Computed values

CaNi₂O₁₂Sr₃W₂ (P1) / r²SCAN+U / band gap pressure coefficient: -11.7 meV/GPa / theoretical volumetric deformation potential of the energy gap: 1.80 eV / volume scaling exponent of the magnetic moment: -0.01 / incompressibility K: 155 GPa
Hf₃NZr (Immm) / DFT (r2SCAN) / imaginary part of the interband dielectric function at 3 eV: 12 / imaginary part of the interband dielectric function at 5 eV: 6.4
La₂O₄Zn (C2/m) / r²SCAN shifted to the HSE06 gap / long-wavelength refractive index: 1.93 / optical dielectric constant: 3.73 / refractive index n (λ = 589 nm): 1.97 / birefringence Δn at long wavelengths: 0.027 / optical birefringence at 589 nm: 0.028 / V-number: 37
NaCaVO4 (Cmcm) / r²SCAN+SOC / valence-band spin splitting: 0.00 meV / VB spin-splitting coefficient α: 0.00 eV Å / spin-splitting energy ΔE (CB): 0.00 meV / CB spin-splitting coefficient α: 0.00 eV Å
Bi₂S₆Sn₃ (C2/m) / r²SCAN+rVV10 / shear modulus of elasticity: 21.4 GPa / Young's modulus of elasticity: 54.1 GPa / negative ratio of transverse to axial strain: 0.26 / theoretical density: 5.73 g/cm3 / incompressibility K: 36.6 GPa / elastic anisotropy index Aᵁ: 0.85
C₁₂H₁₃NOS (P2₁) / r²SCAN+rVV10 / shear modulus of elasticity: 5.1 GPa / Young's modulus of elasticity: 13.2 GPa / negative ratio of transverse to axial strain: 0.29 / theoretical density: 1.39 g/cm3 / incompressibility K: 9.9 GPa / elastic anisotropy index Aᵁ: 1.2
Ag₂RhSc₈ (C2/m) / DFT (r2SCAN) / site-projected magnetic moment of Rh: 0.03 μB
Sc3CSe2 (Immm) / DFT (r2SCAN) / Sc–C nearest-neighbor distance: 2.32 Å / Sc–Se nearest-neighbor distance: 2.66 Å
AlCa₂Zn (Amm2) / DFT (r2SCAN) / energy width ΔE of the hyperbolic window: 0.00 eV / average imaginary part of the interband relative permittivity (800–2500 nm): 32
RbInZrBr6 (P-31c) / r²SCAN+rVV10 / heat of formation: -1.5 eV per atom
AuNNi₃ (Cmmm) / DFT (r2SCAN) / DOS at the Fermi level (SOC included): 0.68 per eV per atom
Ba₃FeO₄ (R3̄c) / r²SCAN+U / volume: 19 Å^3/atom
Ge₂PdTb (Immm) / DFT (r2SCAN) / real permittivity ε′ at 633 nm: 1.3 / imaginary relative permittivity (2nk) at 633 nm: 20
CrCmOS₂ (C2/m) / DFT (r2SCAN) / electron effective mass along c: 0.78 mₑ / electron effective mass along the b axis: 5.5 mₑ
K₄W₂O₆S₂·3H₂O (C2/c) / r²SCAN+SOC / valence-band spin splitting: 0.00 meV / VB spin-splitting coefficient α: 0.00 eV Å / spin-splitting energy ΔE (CB): 0.00 meV / CB spin-splitting coefficient α: 0.00 eV Å
HfO₄Zn₂ (C2/m) / DFT (r2SCAN) / single-crystal elastic constant C44: 65.0 GPa / single-crystal elastic constant C55: 67.1 GPa / single-crystal elastic constant C66: 38.7 GPa / single-crystal elastic constant C15: -62.5 GPa / single-crystal elastic constant C25: -37.8 GPa / single-crystal elastic constant C35: -46.7 GPa